First-principles data

r2SCAN on HSE06 geometries predicts that a Co substitutional on La (CoLa) in hexagonal La<sub>2</sub>O<sub>3</sub> [P-3m1, no. 164] (charge +3, spin 5/2, about Cs symmetry, nucleus: La with 7 O at 2.35 to 2.69 Å, 3.97 Å from the atom with the most spin, mean of 2 alike) (remark: hardly checked against measurements for such a metal; a lower, rearranged state exists; the isotropic part lacks core polarization) has an A<sub>iso</sub>(¹³⁹La) of 4.07 MHz and an anisotropic ¹³⁹La hyperfine coupling constant b (A∥ = a + 2b) of 1.01 MHz.